First-principles data

RhH(CO)4/H2O thermal ALD process for Rh on Rh(111), doses: 10 Pa for 2 s then 100 Pa for 10 s, with 5 s purges by a mean-field microkinetic model on r²SCAN+rVV10//rev-vdW-DF2 (worse than guessing on published processes) (remark: this model missed its lab check; the model has no sink for the precursor's carbon, so any that stays limits growth; the slab's lower magnetic state isn't used; unlimited, CVD-like growth from an endless supply of gas) -> net Rh growth per cycle (200 °C) 640 atoms/nm², net Rh growth per cycle (300 °C) 73000 atoms/nm², net Rh growth per cycle (400 °C) 140000 atoms/nm²
GaN(10-10) surface with one OH on every surface Ga atom and one H on every surface N atom, etch step *Ga + *OH + HCl(g) → *Ga-Cl + H2O(g) (HCl turning OH into H2O), simulation cell of 0.99 nm² by r²SCAN+rVV10 -> highest occupied level of the slab (before the step, relative to vacuum) -6.52 eV, lowest unoccupied level of the slab (before the step, relative to vacuum) -3.64 eV, highest occupied level of the slab (after the step, with any gaseous product gone, relative to vacuum) -6.80 eV, lowest unoccupied level of the slab (after the step, with any gaseous product gone, relative to vacuum) -3.91 eV
adsorbate-free Cu(111) surface, ordered monolayer of the carboxylic acid C12H25NO2 (R-COOH → RCOO* + ½ H2, R = 11-aminoundecyl), Γ = 4.55 molecules nm⁻², 1/cell by optB88-vdW on rev-vdW-DF2 geometries (remark: not checked against measurements; noisy by about 0.05 eV) -> work function of the uncoated surface 5.06 eV
Ru(0001) with one hcp-bound O atom per four top-layer Ru atoms (2×2 periodicity), C atom (bonded to 3 H and Si; C-Si 1.86 Å; one of 2 alike) of intact adsorbed SiMe3(NEt2), surface coverage 0.99 nm⁻² by RPBE ΔSCF on r²SCAN+rVV10 geometries (remark: not checked against measurements; the hole is probably overscreened in this small cell) -> core-level C 1s binding-energy shift (relative to C bonded to 3 H and Si in gaseous SiMe3(NEt2), after adding the adsorbate-free surface's work function) -0.16 eV
perovskite CaTiO3 with 1 Mg and 2 Ta both substituting for Ti per 8 formula units, most stable configuration found, fully relaxed, P1 symmetry, pseudocubic a ≤ b ≤ c, clamped single-domain values at 0 K by LDA (remark: the same calculation in r2SCAN+rVV10 missed its lab check; the cell is polar, so this may be a frozen ferroelectric's response; r2SCAN+rVV10 overestimates undoped CaTiO3's permittivity) -> lowest principal static permittivity 52.2, middle principal static permittivity 121, highest principal static permittivity 176
gas-phase electron-impact dissociative ionization GaHCl2 + e⁻ → H⁺ + GaCl2 + 2e⁻ by ωB97M-V//ωB97X-D3(BJ) (remark: not checked against measurements) -> thermochemical threshold energy at 0 K 16.72 eV
diamond cubic Si (Fd-3m), Pt on Si's site next to Sn on Si's site, net spin 0 μB at charge 0 and 1 μB at charge -1 by HISS (remark: the spin is unsure; this method missed its lab check) -> transition level above valence band (0/-1) 1.15 eV, transition level below conduction band (0/-1) 0.27 eV
NbCl5 adsorbed on hydroxylated α-Al2O3(0001), with 15.3 bridging OH per nm², coverage 0.73 per nm², intact by r²SCAN+rVV10 (remark: a bond of the surface opens) -> net Bader charge on the adsorbate -0.20 e, vacuum level shift on adsorption 1.51 eV
zincblende indium arsenide, V_In, 1×10²⁰ cm⁻³ of defects in the -3 charge state, neglecting phonon-carrier scattering by r²SCAN + T-matrix and Boltzmann transport (remark: this method missed its lab check on dopants that give free carriers; the defect's scattering is probably a little low; the host's gap nearly or wholly closes in this functional; a lower structure may have been missed; this charge state may not be the stable one) -> reduction of the lattice thermal conductivity at 300 K 63 %, added thermal resistivity at 300 K 71 m K/kW
the gas-phase dissociation InBr3(py)⁻ → InBr3⁻ + pyridine, py: pyridine by ωB97M-V//ωB97X-D3(BJ) (remark: not checked against measurements) -> dissociation energy at 0 K 0.24 eV
Pca2₁ HfO2 with Al on 6.25% and Ta on 6.25% of the cation sites, (001)-oriented film, ε = -2% (biaxial), one Hf28Al2Ta2O64 special quasirandom structure, monodomain, x1 along the long cell axis, x3 along P referenced to fluorite by r²SCAN+rVV10 (remark: not checked against measurements) -> elastic constant C44 99 GPa, elastic constant C55 102 GPa, elastic constant C66 139 GPa
monoclinic hafnium oxide (P21/c), B at an interstitial site, spin-polarized, total moment 1 μB at charge state +2 and 0 μB at charge state +1, not the lowest-energy structure but a metastable one at charge state +2 by DD-r²SCAN + one-dimensional multiphonon theory with HSE06 coupling (remark: one charge is never the lowest (negative U); other routes probably dominate; such values missed their lab check badly, and real capture can be far faster) -> direct multiphonon capture cross-section at 300 K (electron capture at charge +2) 2.2e-18 cm²
gaseous Ir(iPr-amd)(cod), cod: 1,5-cyclooctadiene, iPr-amd: N,N'-diisopropylacetamidinato by PBE0-D3(BJ) -> Ir-N distance (centre to ligand) 2.084 Å, shortest Ir-C distance (centre to ligand) 2.088 Å, longest Ir-C distance (centre to ligand) 2.116 Å, intrinsic atomic orbital charge on the central Ir 0.66 e, Bader charge on the central Ir 0.70 e
isolated S⁰–Ca⁰ atom pair, zero of energy at infinitely separated atoms, lowest electronic state obtained by scalar-relativistic PBE0 (remark: not checked against measurements) -> interaction energy (1.6 Å apart) 5.283 eV, interaction energy (1.8 Å apart) -0.186 eV, interaction energy (2 Å apart) -2.730 eV
Ti(CH2) adsorbed on Si-terminated C49-TiSi2(021) (axes a < c < b) by optB88-vdW//rev-vdW-DF2 (remark: the same calculation in rev-vdW-DF2 missed its lab check) -> formation energy (against Ti(s), CH4(g) and H2(g)) 0.20 eV
isolated Y⁰–In⁰ atom pair, most stable electronic state found within the spin-unrestricted approach by scalar-relativistic LDA (remark: unlike r2SCAN's) -> net number of unpaired spins (1.4 Å apart) 0.00
beta-silicon nitride, N self-interstitial, charge +2, spin 1/2, about Cs symmetry, nucleus: N with 3 Si at 1.67 to 1.73 Å, 3.67 Å from the atom with the most spin by r²SCAN on HSE06 geometries -> quadrupole coupling eQVzz/h of ¹⁴N -2.07 MHz, net spin on the atom (in its Voronoi cell) 0.025 electrons
Ru(acac)2(CO) adsorbed on Al-terminated RuAl(100), acac: acetylacetonate by rev-vdW-DF2 (remark: some starts fell apart, so it may be short-lived) -> net Bader charge on the adsorbate -3.65 e, work function change on adsorption (one adsorbate per 1.61 nm²) -0.03 eV, highest harmonic wavenumber of the adsorbate 3047 cm-1
H_i near the Al2O3/GaN(0001) interface, 4.6 Å into the amorphous Al2O3 from interface 2, the N face, (000-1), of GaN against Al2O3, bonded to 1 O at charge +1, bonded to 1 Al at charge -1, Fermi level at the VBM of GaN, against H2 molecules by HSE06 (remark: one site in one model; its depth differs with its charge; not checked against measurements) -> formation energy (charge +1) -2.15 eV
SiOCH model surface of methylated a-SiO2 (2.8 Si-CH3/nm², 1.4 OH/nm²), RuO4 adsorbed on a full inhibitor layer of methanesulfonic acid (bound by MeSO3H + OH* → CH3SO3* + H2O; 0.7 per nm²), 1.45 nm² slab cell, gas phase at 10 Pa by transition-state theory on ωB97M-V//r²SCAN+rVV10 (remark: not checked against measurements; one patch of a glass that a learned potential made; the slab may have a lower form; with estimated vibrations) -> log10 of the equilibrium fractional coverage by the intact molecule, ignoring reactions (250 °C) -7.8
bare anatase TiO2(101), ordered monolayer of the phosphonic acid C11H25O3P (R-PO(OH)2 → RPO3H* + H*, R = undecyl, H* on a surface anion), 2.58 molecules per nm², 1 per cell by BEEF-vdW on rev-vdW-DF2 geometries (remark: not checked against measurements) -> reaction energy per molecule (from the uncoated surface and the gas, negative if favourable) -2.37 eV
amorphous In-Ga-Zn oxide (In:Ga:Zn = 1:1:2), Zn atom (neighbours O at 1.81, 1.89 and 2.21 Å; H at 1.75 Å; nearest metal Ga at 2.73 Å; 1.75 Å from the defect) at an O vacancy holding two H (charge +2; as one H on metal and a hydroxyl; the missing O was bonded to 1 In and 3 Zn; nearest metals Zn at 2.0 Å, Zn at 2.0 Å, In at 2.1 Å, Zn at 2.4 Å and Zn at 3.6 Å) by LAK ΔSCF on r²SCAN geometries (remark: not checked against measurements; a learned potential made the glass; without the cell's charged background, about 0.2 eV higher per unit of positive charge) -> core-level Zn 2p binding-energy shift (relative to its element's mean in the defect-free film) 0.41 eV
monoclinic TaNi2Te3 (P21/m), r2SCAN-relaxed structure, b < a < c by HSE06 + Boltzmann transport with a constant relaxation time (remark: the same calculation in r2SCAN missed its lab check on Hall coefficients for a constant mean free path; without dispersion, so weakly bound layers or chains may lie too far apart; the mean Hall coefficient's sign depends on the scattering that is assumed; so anisotropic that a polycrystal's value can lie far from the mean; numerically unsure, as it hardly conducts in one direction) -> ordinary weak-field Hall coefficient at 295 K (negative if electron-like) (averaged over directions) 5.49 ×10⁻¹⁰ m³/C
amorphous InGaO_x (In/Ga = 1/5), O atom (bonded to 3 Ga; 2.79 Å from the defect) at interstitial H (charge -1; as H on metal; nearest metals Ga at 1.6 Å, In at 2.5 Å, Ga at 3.0 Å, Ga at 3.2 Å and Ga at 3.5 Å) by LAK on r²SCAN geometries (remark: such values missed their lab check; a learned potential made the glass; usually not the lowest form at this charge) -> quadrupole coupling C_Q of ¹⁷O 5.33 MHz
gas-phase ion-pair formation e⁻ + TaCl2(OMe) → TaCl(OMe)⁺ + Cl⁻ + e⁻ by r²SCAN-D4//ωB97X-D3(BJ) (remark: not checked against measurements) -> thermochemical threshold energy at 0 K 8.32 eV
gas-phase dissociative ionization e⁻ + TiCl4(SMe2) → TiCl4 + Me2S⁺ + 2 e⁻ by B2GP-PLYP-D3(BJ)//ωB97X-D3(BJ) (remark: not checked against measurements) -> thermochemical threshold energy at 0 K 9.12 eV
reaction Ni(iPr-dad)2(g) + 2 SiH4(g) → NiSi2(s) + 4 CH3CN(g) + 4 C2H4(g) + 6 H2(g), iPr-dad: 1,4-diisopropyl-1,4-diazabutadiene by ωB97M-V with measured sublimation enthalpies and rev-vdW-DF2's formation energy of the solid (remark: this method missed its lab check) -> reaction enthalpy at 298 K 3.85 eV
AlH2(CH3)* dissociation to AlH(CH3)* + H* on the IrAl(110) surface exposing both Al and Ir by rev-vdW-DF2 -> Al-H distance in the transition state (breaking bond) 2.80 Å, magnitude of the transition state's imaginary frequency (rigid slab) 407 cm-1, net Bader charge on the adsorbate in the transition state 0.95 e, zero-point correction to the forward barrier -0.06 eV
dissociative electron ionisation of an isolated SiH3(OAc) molecule into SiH2(OAc)⁺, atomic hydrogen and 2 outgoing electrons by PBE0-D3(BJ)//ωB97X-D3(BJ) (remark: not checked against measurements) -> thermochemical threshold energy at 0 K 9.82 eV
oxygen-deficient Sc-doped rutile TiO2 (2 Ti-site Sc and 1 O vacancy in 12 f.u.), minimum-energy configuration among those sampled, fully optimized, Pm symmetry, axes as in undistorted rutile, ordered a ≤ b by PBEsol (remark: not checked against measurements; the rutile cell can't hold a distortion that may lower it) -> lattice constant a 4.625 Å, lattice constant b 4.625 Å, lattice constant c 3.016 Å, volume per formula unit 32.23 Å³, largest deviation of a cell angle from 90° 2.5 degrees
monoclinic zirconia (P21/c), atom: O with 3 Zr at 2.05 to 2.16 Å by r²SCAN ΔSCF (remark: such values missed their lab check) -> core-level O 1s binding-energy shift (relative to the mean over O's sites in the perfect crystal) -0.22 eV
zincblende Si0.5Ge0.5, Ag at the Si position, chemically ordered alloy, most stable configuration at every charge state by HSE06 (remark: the spin is unsure; not checked against measurements) -> lowest principal value of the elastic dipole (positive if it expands the crystal) (charge +1, Fermi level at the valence band top) -0.9 eV, middle principal value of the elastic dipole (positive if it expands the crystal) (charge +1, Fermi level at the valence band top) 6.9 eV, highest principal value of the elastic dipole (positive if it expands the crystal) (charge +1, Fermi level at the valence band top) 6.9 eV